Relaxed structures from a DFT study of P on Si's site at the C core of the basal 90° Shockley partial in SiC (P63mc)

They can include metastable forms and reference structures, such as a clean host or a free molecule. Learned potentials proposed many of the starting structures, and made any amorphous part.

The defect in the dipole's cell (C448PSi447, net moment 1 μB), relaxed in r2SCAN:
896
Lattice="19.5304 -20.1947 -1.4829 17.7455 20.1947 1.5496 0 0 12.3107" pbc="T T T"
C 6.996 -2.988 -0.06
Si 5.321 -2.262 -0.073
C 19.098 -17.97 -0.029
Si 20.894 -17.344 -0.025
C 20.98 -15.451 -0.005
C 15.687 -15.424 -0.013
Si 17.461 -14.801 -0.006
Si 22.772 -14.826 0.003
C 17.498 -12.907 0.014
C 22.813 -12.922 0.025
Si 15.735 -12.275 0.014
Si 21.04 -12.286 0.023
Si 26.388 -12.319 0.046
C 10.428 -10.411 0.021
C 15.736 -10.396 0.031
C 21.052 -10.391 0.039
Si 13.963 -9.777 0.03
Si 19.272 -9.76 0.039
Si 24.62 -9.75 0.049
C 8.648 -7.944 0.005
C 13.943 -7.899 0.047
Si 10.418 -7.343 0.031
C 31.812 -5.318 0.027
Si 6.931 -4.853 -0.024
Si 28.18 -4.577 0.035
C 33.734 -2.812 -0.005
C 28.17 -2.603 0
Si 31.966 -2.15 -0.022
C 26.399 -10.401 0.051
C 19.252 -7.864 0.056
C 24.617 -7.833 0.063
C 29.973 -7.828 0.05
Si 15.698 -7.257 0.055
Si 21.024 -7.231 0.063
Si 26.4 -7.179 0.065
C 10.407 -5.489 0.05
C 15.647 -5.375 0.077
C 20.971 -5.34 0.083
C 26.385 -5.258 0.079
Si 12.138 -4.81 0.073
Si 17.394 -4.727 0.083
Si 22.74 -4.693 0.091
C 12.076 -2.925 0.115
C 17.281 -2.835 0.106
C 22.624 -2.799 0.121
Si 10.31 -2.39 0.133
Si 15.484 -2.218 0.111
Si 20.797 -2.187 0.113
Si 26.227 -2.075 0.13
C 15.258 -0.333 0.138
C 20.581 -0.303 0.132
Si 18.775 0.323 0.119
Si 13.422 0.273 0.17
Si 24.049 0.37 0.191
C 25.843 -0.22 0.298
C 9.859 -0.557 0.415
C 8.259 -0.532 1.091
C 29.62 -0.195 1.302
C 2.9 -0.317 1.437
Si 4.701 0.308 1.43
Si 31.409 0.386 1.425
Si 18.24 -17.332 1.512
C 23.651 -15.467 1.542
C 18.326 -15.441 1.53
Si 14.831 -14.775 1.529
Si 20.107 -14.811 1.537
C 14.856 -12.893 1.549
Si 13.09 -12.269 1.549
Si 7.768 -7.346 1.54
C 7.779 -5.491 1.526
C 4.424 -2.872 1.468
C 30.998 -2.76 1.53
Si 7.872 -2.399 1.452
Si 2.699 -2.214 1.467
Si 34.666 -2.186 1.529
Si 29.208 -2.051 1.499
C 34.875 -0.292 1.492
Si 36.676 0.333 1.508
C 4.912 2.19 1.456
C 31.584 2.275 1.498
Si 6.746 2.764 1.469
Si 33.357 2.882 1.513
Si 28.166 3.022 1.524
C 6.813 4.667 1.497
C 28.178 4.871 1.54
Si 29.947 5.453 1.538
C 12.206 9.774 1.547
Si 10.429 10.434 1.541
Si 15.776 10.406 1.549
C 15.8 12.309 1.53
C 21.099 12.286 1.536
Si 17.584 12.932 1.529
Si 22.87 12.89 1.538
Si 12.241 12.973 1.527
C 17.643 14.825 1.509
C 22.905 14.766 1.519
Si 14.098 15.484 1.504
Si 19.433 15.453 1.507
C 19.55 17.351 1.48
Si 17.805 17.995 1.477
C 20.15 -12.912 1.557
C 25.487 -12.949 1.578
Si 18.382 -12.282 1.557
Si 23.711 -12.296 1.57
C 13.087 -10.403 1.565
C 18.389 -10.394 1.574
C 23.726 -10.391 1.584
Si 11.312 -9.801 1.562
Si 16.614 -9.764 1.573
Si 21.942 -9.755 1.583
Si 27.291 -9.75 1.593
C 11.301 -7.937 1.57
C 16.59 -7.875 1.591
C 21.929 -7.852 1.599
C 27.296 -7.821 1.6
Si 13.054 -7.294 1.585
Si 18.353 -7.242 1.598
Si 23.708 -7.211 1.605
Si 29.079 -7.173 1.588
C 13.019 -5.42 1.608
C 18.298 -5.355 1.618
C 23.667 -5.311 1.624
C 29.093 -5.238 1.576
Si 9.54 -4.906 1.595
Si 14.753 -4.75 1.618
Si 20.056 -4.714 1.625
Si 30.924 -4.661 1.563
Si 25.447 -4.646 1.628
C 14.651 -2.858 1.647
C 19.938 -2.821 1.648
Si 18.13 -2.201 1.645
C 10.505 2.081 1.638
C 15.941 2.202 1.636
C 21.252 2.231 1.639
C 26.43 2.391 1.636
Si 12.305 2.765 1.632
Si 17.703 2.837 1.63
Si 22.989 2.878 1.641
C 12.234 4.667 1.595
C 17.616 4.727 1.605
C 22.923 4.763 1.607
Si 8.623 5.277 1.558
Si 14.02 5.329 1.595
Si 19.381 5.366 1.603
Si 24.664 5.434 1.594
C 8.634 7.21 1.552
C 13.991 7.237 1.574
C 19.34 7.259 1.581
C 24.644 7.305 1.576
C 29.953 7.322 1.558
Si 12.202 7.858 1.565
Si 17.559 7.88 1.575
Si 22.87 7.898 1.578
Si 28.179 7.925 1.561
C 17.551 9.772 1.556
C 22.857 9.771 1.562
Si 21.089 10.399 1.556
Si 26.398 10.387 1.564
C 9.549 -3.07 1.652
C 25.354 -2.746 1.666
Si 12.865 -2.26 1.662
Si 23.49 -2.157 1.664
C 12.566 -0.379 1.737
C 17.926 -0.315 1.658
C 23.223 -0.278 1.716
Si 16.111 0.309 1.664
Si 21.424 0.339 1.674
Si 10.695 0.185 1.858
Si 26.624 0.545 1.88
Si 7.46 0.218 2.786
Si 28.831 0.549 2.805
C 5.598 -0.355 2.909
C 7.003 -2.974 3.006
Si 5.323 -2.252 2.995
C 32.234 -0.263 2.978
Si 2.053 0.324 2.983
Si 34.031 0.349 3.025
C 7.674 2.107 2.982
C 2.229 2.215 2.997
C 29.008 2.396 3.041
Si 4.039 2.834 3.001
Si 30.766 2.944 3.045
Si 5.926 5.33 3.042
C 14.974 14.84 3.047
Si 16.776 15.465 3.044
C 16.892 17.363 3.021
C 19.096 -17.969 3.05
Si 20.892 -17.343 3.055
C 15.687 -15.424 3.064
C 20.98 -15.449 3.074
Si 17.46 -14.8 3.072
Si 22.772 -14.823 3.083
C 17.498 -12.907 3.092
C 22.813 -12.92 3.104
Si 15.735 -12.275 3.091
Si 21.04 -12.285 3.101
Si 26.389 -12.317 3.124
C 10.429 -10.412 3.098
C 15.736 -10.396 3.108
C 21.052 -10.391 3.117
C 26.399 -10.399 3.129
Si 13.963 -9.777 3.107
Si 19.272 -9.759 3.117
Si 24.619 -9.749 3.127
C 8.648 -7.948 3.084
C 13.942 -7.899 3.122
C 19.252 -7.864 3.134
C 24.616 -7.832 3.141
C 29.972 -7.827 3.128
Si 10.421 -7.351 3.11
Si 15.698 -7.258 3.131
Si 21.024 -7.231 3.14
Si 26.4 -7.179 3.142
C 10.412 -5.502 3.13
C 31.812 -5.318 3.105
Si 6.933 -4.851 3.051
Si 28.18 -4.577 3.113
C 33.733 -2.812 3.073
C 28.17 -2.602 3.078
Si 31.965 -2.15 3.056
C 34.202 2.24 3.051
Si 9.545 2.691 3.134
C 9.525 4.623 3.114
C 14.937 4.71 3.14
C 20.278 4.739 3.146
C 25.546 4.834 3.134
C 30.811 4.818 3.072
Si 11.32 5.293 3.126
Si 16.711 5.353 3.138
Si 22.032 5.384 3.142
Si 27.3 5.469 3.089
C 11.31 7.217 3.106
C 16.672 7.252 3.117
C 21.997 7.27 3.12
C 27.295 7.33 3.098
Si 9.53 7.861 3.091
Si 14.885 7.871 3.11
Si 20.221 7.885 3.117
Si 25.52 7.917 3.111
C 9.536 9.785 3.081
C 14.882 9.771 3.091
C 20.208 9.769 3.098
C 25.512 9.778 3.105
Si 13.104 10.414 3.084
Si 18.438 10.404 3.091
Si 23.738 10.39 3.099
C 13.126 12.327 3.068
C 18.457 12.3 3.071
C 23.739 12.263 3.082
Si 14.919 12.943 3.066
Si 20.233 12.919 3.071
C 20.286 14.809 3.051
Si 22.065 15.422 3.051
C 15.647 -5.375 3.153
C 20.971 -5.34 3.16
C 26.385 -5.258 3.156
Si 12.141 -4.816 3.152
Si 17.395 -4.727 3.16
Si 22.74 -4.693 3.169
C 12.084 -2.932 3.193
C 17.282 -2.835 3.181
C 22.625 -2.8 3.198
Si 10.32 -2.404 3.221
Si 15.485 -2.218 3.186
Si 20.798 -2.187 3.189
Si 26.226 -2.075 3.207
C 15.259 -0.333 3.209
C 20.584 -0.303 3.208
Si 13.428 0.277 3.247
Si 18.779 0.324 3.193
C 13.248 2.17 3.18
C 18.61 2.216 3.172
C 23.868 2.261 3.187
Si 15.023 2.817 3.169
Si 20.36 2.853 3.173
Si 25.57 2.972 3.173
Si 24.049 0.37 3.269
C 25.843 -0.22 3.376
C 9.89 -0.571 3.506
C 8.307 -0.56 4.184
C 29.619 -0.195 4.38
C 4.433 -2.873 4.542
Si 7.893 -2.39 4.528
Si 2.708 -2.213 4.543
C 2.923 -0.316 4.507
Si 4.75 0.296 4.476
Si 31.409 0.386 4.503
C 4.931 2.187 4.524
Si 6.774 2.768 4.535
C 17.994 19.892 4.533
Si 18.24 -17.332 4.59
C 23.654 -15.47 4.617
C 18.326 -15.44 4.609
Si 14.831 -14.775 4.606
Si 20.107 -14.81 4.615
C 14.856 -12.893 4.627
C 20.15 -12.912 4.635
Si 13.091 -12.27 4.627
Si 18.382 -12.282 4.634
Si 23.712 -12.295 4.648
C 13.088 -10.404 4.642
Si 11.313 -9.803 4.64
C 11.303 -7.942 4.649
Si 7.767 -7.346 4.618
C 7.78 -5.489 4.602
Si 30.924 -4.661 4.641
C 30.998 -2.76 4.608
Si 34.665 -2.186 4.607
Si 29.208 -2.051 4.577
C 34.873 -0.291 4.571
Si 36.673 0.334 4.588
C 31.584 2.275 4.576
Si 33.357 2.882 4.591
Si 28.166 3.022 4.602
C 6.818 4.675 4.578
C 28.178 4.871 4.617
Si 8.627 5.286 4.637
Si 29.948 5.453 4.616
C 8.636 7.217 4.63
C 29.954 7.322 4.635
Si 12.205 7.863 4.643
Si 28.18 7.925 4.638
C 12.206 9.776 4.626
C 17.551 9.772 4.634
C 22.857 9.77 4.64
Si 10.429 10.436 4.619
Si 15.776 10.407 4.627
Si 21.089 10.399 4.634
Si 26.398 10.384 4.643
C 15.799 12.309 4.608
C 21.099 12.286 4.614
Si 17.583 12.931 4.607
Si 22.871 12.889 4.616
Si 12.241 12.973 4.605
C 17.642 14.824 4.588
C 22.906 14.767 4.596
Si 14.098 15.484 4.582
Si 19.431 15.452 4.586
C 19.547 17.35 4.561
Si 17.803 17.995 4.557
C 25.488 -12.948 4.657
C 18.389 -10.394 4.651
C 23.726 -10.39 4.662
Si 16.614 -9.764 4.651
Si 21.943 -9.755 4.66
Si 27.291 -9.75 4.672
C 16.59 -7.875 4.668
C 21.929 -7.851 4.677
C 27.296 -7.821 4.678
Si 13.056 -7.297 4.663
Si 18.354 -7.243 4.675
Si 23.708 -7.21 4.683
Si 29.079 -7.173 4.666
C 13.022 -5.424 4.685
C 18.299 -5.356 4.694
C 23.667 -5.311 4.702
C 29.093 -5.237 4.653
Si 9.545 -4.915 4.673
Si 14.756 -4.752 4.696
Si 20.057 -4.714 4.702
Si 25.447 -4.646 4.706
C 9.56 -3.086 4.73
C 14.659 -2.86 4.723
C 19.94 -2.821 4.725
C 25.353 -2.746 4.743
Si 12.875 -2.26 4.74
Si 18.133 -2.201 4.72
Si 23.489 -2.157 4.742
C 17.934 -0.316 4.73
Si 16.126 0.309 4.734
C 10.514 2.086 4.71
C 15.946 2.203 4.711
C 21.251 2.23 4.717
C 26.43 2.391 4.714
Si 12.311 2.769 4.709
Si 17.706 2.839 4.707
Si 22.988 2.878 4.719
C 12.239 4.672 4.672
C 17.618 4.728 4.682
C 22.922 4.763 4.685
Si 14.023 5.331 4.673
Si 19.382 5.367 4.68
Si 24.664 5.434 4.672
C 13.993 7.239 4.652
C 19.341 7.26 4.659
C 24.644 7.304 4.654
Si 17.56 7.88 4.653
Si 22.87 7.897 4.656
C 12.589 -0.376 4.812
C 23.222 -0.278 4.794
Si 21.422 0.339 4.752
Si 10.712 0.186 4.941
Si 26.624 0.545 4.958
Si 7.505 0.207 5.865
Si 28.831 0.549 5.883
C 5.624 -0.357 5.977
C 19.099 -17.969 6.127
Si 20.896 -17.345 6.129
C 15.687 -15.424 6.142
Si 17.46 -14.8 6.15
Si 6.938 -4.844 6.129
C 7.016 -2.969 6.083
Si 5.336 -2.249 6.068
Si 31.965 -2.15 6.134
C 32.234 -0.263 6.057
Si 2.064 0.323 6.051
Si 34.031 0.349 6.104
C 7.691 2.104 6.057
C 2.235 2.215 6.07
C 34.201 2.24 6.129
C 29.007 2.396 6.119
Si 4.051 2.829 6.069
Si 30.766 2.945 6.122
C 30.811 4.818 6.15
Si 5.929 5.33 6.119
C 13.126 12.327 6.147
C 18.457 12.3 6.149
Si 14.919 12.943 6.144
Si 20.234 12.92 6.149
C 14.974 14.84 6.125
C 20.288 14.809 6.129
Si 22.069 15.424 6.128
Si 16.776 15.465 6.123
C 16.891 17.363 6.1
C 20.981 -15.451 6.151
Si 22.774 -14.826 6.158
C 17.498 -12.907 6.169
C 22.814 -12.922 6.181
Si 15.736 -12.275 6.169
Si 21.041 -12.286 6.178
Si 26.39 -12.318 6.202
C 10.429 -10.412 6.177
C 15.736 -10.396 6.186
C 21.052 -10.391 6.195
C 26.399 -10.4 6.207
Si 13.963 -9.778 6.185
Si 19.272 -9.76 6.194
Si 24.62 -9.749 6.205
C 8.648 -7.946 6.162
C 13.943 -7.901 6.2
C 19.252 -7.864 6.211
C 24.616 -7.832 6.218
C 29.973 -7.827 6.206
Si 10.422 -7.355 6.189
Si 15.698 -7.259 6.209
Si 21.024 -7.231 6.218
Si 26.4 -7.179 6.22
C 10.416 -5.508 6.208
C 15.65 -5.377 6.23
C 20.971 -5.34 6.238
C 26.384 -5.258 6.234
C 31.812 -5.318 6.183
Si 12.144 -4.819 6.229
Si 17.397 -4.728 6.237
Si 22.74 -4.693 6.247
Si 28.18 -4.577 6.19
C 33.733 -2.812 6.151
C 28.17 -2.602 6.156
Si 9.558 2.694 6.208
Si 15.029 2.821 6.245
C 9.53 4.627 6.189
C 14.941 4.713 6.217
C 20.277 4.739 6.224
C 25.546 4.834 6.212
Si 11.324 5.297 6.203
Si 16.713 5.355 6.216
Si 22.032 5.384 6.22
Si 27.3 5.469 6.167
C 11.311 7.22 6.183
C 16.673 7.253 6.195
C 21.997 7.27 6.198
C 27.295 7.33 6.176
Si 9.531 7.863 6.17
Si 14.886 7.873 6.188
Si 20.221 7.885 6.195
Si 25.52 7.916 6.189
C 9.537 9.786 6.159
C 14.882 9.772 6.169
C 20.208 9.77 6.176
C 25.511 9.777 6.183
Si 13.105 10.415 6.163
Si 18.438 10.404 6.17
Si 23.738 10.389 6.177
C 23.739 12.263 6.16
C 12.094 -2.937 6.267
C 17.289 -2.837 6.257
C 22.624 -2.8 6.276
Si 10.331 -2.405 6.292
Si 15.496 -2.22 6.261
Si 20.797 -2.187 6.268
Si 26.226 -2.075 6.285
C 15.292 -0.334 6.275
C 20.581 -0.303 6.286
Si 13.48 0.28 6.304
Si 18.776 0.323 6.273
Si 24.049 0.37 6.347
C 13.26 2.173 6.253
C 18.608 2.216 6.251
C 23.868 2.261 6.265
Si 20.359 2.852 6.251
Si 25.57 2.972 6.25
C 25.843 -0.22 6.454
C 9.924 -0.57 6.569
C 8.334 -0.551 7.303
C 29.619 -0.195 7.457
Si 4.755 0.294 7.538
C 4.437 -2.871 7.616
Si 7.909 -2.38 7.609
Si 2.712 -2.211 7.616
C 2.923 -0.316 7.578
C 34.876 -0.291 7.648
Si 31.408 0.386 7.581
C 4.936 2.185 7.596
Si 6.782 2.756 7.607
C 19.551 17.35 7.636
Si 17.807 17.996 7.633
C 17.999 19.892 7.607
Si 18.241 -17.332 7.667
C 23.655 -15.473 7.694
C 18.326 -15.441 7.686
Si 14.831 -14.775 7.684
Si 20.107 -14.811 7.692
C 25.489 -12.953 7.735
C 14.856 -12.893 7.704
C 20.15 -12.913 7.713
Si 13.091 -12.269 7.705
Si 18.382 -12.282 7.712
Si 23.713 -12.298 7.725
C 13.088 -10.404 7.72
C 18.389 -10.394 7.729
C 23.726 -10.392 7.739
Si 11.313 -9.802 7.719
Si 16.614 -9.764 7.729
Si 21.943 -9.756 7.738
Si 27.292 -9.75 7.749
C 11.303 -7.941 7.73
C 16.59 -7.875 7.746
Si 7.768 -7.342 7.696
Si 13.057 -7.298 7.741
Si 29.079 -7.173 7.744
C 7.782 -5.486 7.681
C 29.092 -5.238 7.731
Si 9.549 -4.915 7.747
Si 30.923 -4.661 7.719
C 30.997 -2.76 7.686
Si 34.667 -2.186 7.684
Si 29.208 -2.051 7.655
Si 36.679 0.334 7.663
C 31.584 2.275 7.654
Si 33.357 2.883 7.669
Si 28.165 3.022 7.679
C 6.822 4.669 7.655
C 12.245 4.677 7.749
C 28.178 4.871 7.695
Si 8.629 5.283 7.712
Si 24.664 5.434 7.75
Si 29.947 5.453 7.694
C 8.636 7.216 7.707
C 13.994 7.241 7.729
C 19.341 7.26 7.737
C 24.644 7.304 7.732
C 29.954 7.322 7.713
Si 12.205 7.862 7.721
Si 17.56 7.88 7.732
Si 22.87 7.898 7.734
Si 28.18 7.925 7.716
C 12.207 9.776 7.704
C 17.551 9.772 7.712
C 22.857 9.77 7.718
Si 10.43 10.436 7.698
Si 15.776 10.407 7.705
Si 21.09 10.4 7.712
Si 26.397 10.385 7.721
C 15.8 12.309 7.686
C 21.101 12.287 7.692
Si 17.584 12.932 7.685
Si 22.873 12.892 7.694
Si 12.241 12.973 7.683
C 17.643 14.825 7.665
C 22.91 14.769 7.673
Si 14.097 15.484 7.66
Si 19.434 15.453 7.663
C 21.929 -7.852 7.754
C 27.296 -7.822 7.756
Si 18.353 -7.243 7.753
Si 23.708 -7.211 7.76
C 13.027 -5.428 7.762
C 18.298 -5.356 7.773
C 23.667 -5.312 7.78
Si 14.76 -4.754 7.773
Si 20.057 -4.714 7.781
Si 25.447 -4.646 7.784
C 9.569 -3.092 7.797
C 14.671 -2.864 7.797
C 19.939 -2.821 7.804
C 25.353 -2.746 7.821
Si 12.893 -2.263 7.81
Si 18.132 -2.202 7.801
Si 23.489 -2.157 7.82
C 12.672 -0.376 7.843
C 17.93 -0.317 7.813
Si 16.118 0.307 7.82
Si 21.421 0.339 7.831
C 10.536 2.091 7.774
C 15.942 2.201 7.792
C 21.251 2.23 7.796
C 26.43 2.391 7.791
Si 12.319 2.776 7.782
Si 17.704 2.837 7.786
Si 22.988 2.878 7.797
C 17.617 4.727 7.761
C 22.922 4.763 7.763
Si 14.026 5.333 7.751
Si 19.381 5.366 7.759
C 23.221 -0.278 7.872
Si 10.844 0.194 7.939
Si 26.624 0.545 8.035
C 5.607 -0.352 9.042
Si 7.526 0.201 9.004
Si 28.831 0.549 8.961
Si 5.338 -2.238 9.14
C 32.235 -0.263 9.134
Si 2.07 0.321 9.126
C 7.694 2.102 9.14
C 2.236 2.213 9.146
Si 4.049 2.825 9.139
C 19.099 -17.97 9.204
Si 20.895 -17.345 9.205
C 20.981 -15.451 9.228
C 15.687 -15.424 9.22
Si 17.461 -14.801 9.227
Si 22.773 -14.827 9.235
C 17.498 -12.907 9.247
Si 15.735 -12.275 9.247
C 8.649 -7.944 9.24
Si 6.944 -4.829 9.207
C 7.025 -2.949 9.165
C 33.734 -2.812 9.228
C 28.17 -2.602 9.233
Si 31.966 -2.15 9.211
Si 34.032 0.349 9.18
C 34.202 2.24 9.206
C 29.007 2.396 9.197
Si 30.765 2.945 9.2
C 30.811 4.818 9.227
Si 5.93 5.324 9.194
Si 27.3 5.469 9.245
Si 9.531 7.86 9.247
C 9.537 9.784 9.237
C 14.882 9.771 9.247
Si 13.105 10.414 9.241
Si 18.439 10.405 9.247
C 13.126 12.327 9.225
C 18.458 12.301 9.227
C 23.74 12.265 9.238
Si 14.919 12.943 9.222
Si 20.235 12.921 9.227
C 14.975 14.84 9.203
C 20.29 14.811 9.206
Si 22.072 15.429 9.204
Si 16.777 15.465 9.2
C 16.893 17.363 9.177
C 22.814 -12.923 9.258
Si 21.041 -12.286 9.256
Si 26.39 -12.32 9.279
C 10.429 -10.411 9.255
C 15.736 -10.396 9.264
C 21.053 -10.392 9.273
C 26.4 -10.401 9.285
Si 13.963 -9.777 9.263
Si 19.273 -9.76 9.272
Si 24.62 -9.75 9.282
C 13.942 -7.899 9.28
C 19.252 -7.864 9.29
C 24.617 -7.833 9.296
C 29.973 -7.828 9.284
Si 10.421 -7.347 9.269
Si 15.698 -7.258 9.288
Si 21.024 -7.231 9.296
Si 26.4 -7.179 9.298
C 10.416 -5.497 9.29
C 15.648 -5.376 9.31
C 20.971 -5.34 9.316
C 26.384 -5.258 9.312
C 31.812 -5.318 9.26
Si 12.151 -4.82 9.304
Si 17.396 -4.728 9.316
Si 22.739 -4.693 9.325
Si 28.18 -4.577 9.268
C 12.109 -2.95 9.339
C 17.284 -2.836 9.338
Si 10.351 -2.392 9.34
Si 15.489 -2.22 9.345
Si 20.796 -2.187 9.346
C 13.246 2.166 9.337
C 18.608 2.215 9.33
C 23.868 2.261 9.342
Si 9.556 2.678 9.276
Si 15.021 2.814 9.327
Si 20.359 2.852 9.329
Si 25.57 2.972 9.328
C 9.531 4.618 9.263
C 14.937 4.708 9.296
C 20.277 4.739 9.302
C 25.546 4.834 9.289
Si 11.322 5.291 9.279
Si 16.711 5.352 9.295
Si 22.032 5.384 9.298
C 11.311 7.216 9.261
C 16.672 7.252 9.273
C 21.997 7.27 9.276
C 27.295 7.33 9.254
Si 14.885 7.871 9.267
Si 20.221 7.886 9.273
Si 25.52 7.917 9.267
C 20.208 9.77 9.254
C 25.512 9.778 9.261
Si 23.739 10.391 9.255
C 22.624 -2.8 9.354
Si 26.226 -2.075 9.363
C 15.27 -0.335 9.369
C 20.581 -0.303 9.365
Si 13.44 0.27 9.405
Si 18.774 0.322 9.353
Si 24.048 0.37 9.425
C 10.228 -0.573 9.461
C 25.843 -0.22 9.531
C 29.62 -0.195 10.535
C 7.954 -0.501 10.619
Si 4.75 0.295 10.609
Si 18.241 -17.332 10.744
C 4.439 -2.863 10.696
Si 7.863 -2.346 10.721
Si 2.71 -2.212 10.695
Si 29.208 -2.051 10.732
C 2.927 -0.317 10.665
C 34.876 -0.292 10.725
Si 36.678 0.334 10.739
Si 31.409 0.386 10.658
C 4.927 2.181 10.674
C 31.584 2.275 10.731
Si 6.762 2.752 10.669
Si 33.357 2.883 10.747
C 6.819 4.659 10.737
C 17.644 14.825 10.742
Si 14.098 15.484 10.738
Si 19.435 15.454 10.739
C 19.554 17.352 10.712
Si 17.809 17.996 10.71
C 18.004 19.892 10.685
C 23.652 -15.473 10.771
C 18.326 -15.441 10.763
Si 14.831 -14.775 10.762
Si 20.108 -14.811 10.77
C 25.487 -12.951 10.811
C 14.856 -12.893 10.782
C 20.15 -12.913 10.79
Si 13.091 -12.269 10.783
Si 18.382 -12.282 10.79
Si 23.712 -12.297 10.802
C 13.087 -10.403 10.798
C 18.389 -10.394 10.807
C 23.726 -10.392 10.817
Si 11.313 -9.801 10.797
Si 16.614 -9.764 10.806
Si 21.943 -9.755 10.816
Si 27.291 -9.751 10.826
C 11.302 -7.939 10.807
C 16.59 -7.875 10.824
C 21.929 -7.852 10.832
C 27.296 -7.822 10.833
Si 7.77 -7.338 10.772
Si 13.056 -7.295 10.821
Si 18.353 -7.242 10.831
Si 23.708 -7.211 10.838
Si 29.079 -7.173 10.821
C 7.782 -5.479 10.758
C 13.022 -5.424 10.846
C 29.093 -5.238 10.809
Si 9.542 -4.882 10.821
Si 30.924 -4.661 10.796
C 30.998 -2.76 10.763
Si 34.667 -2.186 10.761
Si 28.166 3.022 10.757
C 12.233 4.662 10.828
C 17.616 4.726 10.839
C 22.922 4.763 10.841
C 28.178 4.871 10.773
Si 8.627 5.272 10.786
Si 14.019 5.326 10.829
Si 19.38 5.366 10.836
Si 24.664 5.434 10.827
Si 29.947 5.453 10.771
C 8.635 7.208 10.785
C 13.99 7.235 10.807
C 19.34 7.259 10.814
C 24.644 7.305 10.809
C 29.954 7.322 10.791
Si 12.203 7.858 10.799
Si 17.559 7.88 10.809
Si 22.87 7.898 10.811
Si 28.18 7.925 10.794
C 12.206 9.774 10.782
C 17.551 9.772 10.789
C 22.858 9.771 10.796
Si 10.429 10.434 10.775
Si 15.776 10.407 10.783
Si 21.09 10.401 10.789
Si 26.398 10.387 10.798
C 15.8 12.309 10.764
C 21.103 12.29 10.77
Si 17.584 12.932 10.762
Si 22.875 12.897 10.772
Si 12.241 12.973 10.761
C 22.915 14.778 10.751
C 18.298 -5.355 10.852
C 23.667 -5.312 10.857
Si 14.755 -4.751 10.853
Si 20.056 -4.714 10.859
Si 25.447 -4.646 10.862
C 9.551 -3.036 10.867
C 14.656 -2.86 10.881
C 19.938 -2.821 10.882
C 25.353 -2.747 10.899
Si 12.869 -2.256 10.892
Si 18.13 -2.201 10.88
Si 23.489 -2.157 10.898
C 17.926 -0.316 10.893
C 23.222 -0.278 10.949
Si 16.112 0.307 10.902
Si 21.422 0.339 10.909
C 10.493 2.076 10.862
C 15.94 2.201 10.871
C 21.251 2.23 10.873
C 26.43 2.391 10.869
Si 12.298 2.753 10.865
Si 17.702 2.836 10.864
Si 22.988 2.878 10.874
C 12.581 -0.379 10.973
Si 10.638 0.17 11.038
Si 26.624 0.545 11.113
Si 28.831 0.549 12.038
P 7.351 0.195 12.068
C 5.569 -0.33 12.196
C 32.235 -0.263 12.211
Si 2.06 0.323 12.207
C 7.625 2.037 12.224
C 2.233 2.213 12.225
Si 4.044 2.827 12.223
Si 34.032 0.349 12.258
C 34.202 2.239 12.284
C 29.008 2.396 12.274
Si 30.766 2.945 12.278
C 9.511 4.599 12.346
C 30.811 4.818 12.305
Si 5.926 5.327 12.271
Si 27.3 5.469 12.322
C 11.306 7.209 12.339
C 27.295 7.33 12.331
Si 9.529 7.858 12.324
Si 14.884 7.87 12.343
Si 20.221 7.885 12.35
Si 25.52 7.917 12.344
C 9.536 9.783 12.314
C 14.882 9.77 12.324
C 20.208 9.77 12.331
C 25.512 9.778 12.338
Si 13.104 10.414 12.318
Si 18.439 10.405 12.325
Si 23.739 10.393 12.332
C 13.126 12.326 12.302
C 18.458 12.301 12.304
C 23.742 12.268 12.315
Si 14.919 12.943 12.299
Si 20.235 12.922 12.304
C 14.975 14.84 12.28
C 20.29 14.812 12.283
Si 22.072 15.429 12.282
Si 16.777 15.465 12.277
C 16.893 17.363 12.253
C 13.243 2.167 12.416
C 18.608 2.216 12.407
C 23.868 2.261 12.42
Si 9.543 2.657 12.366
Si 15.019 2.814 12.404
Si 20.359 2.852 12.406
Si 25.57 2.972 12.406
C 14.935 4.707 12.374
C 20.277 4.739 12.38
C 25.546 4.834 12.367
Si 11.315 5.281 12.357
Si 16.71 5.352 12.372
Si 22.032 5.384 12.375
C 16.671 7.251 12.35
C 21.997 7.27 12.353
C 17.999 19.892 13.762
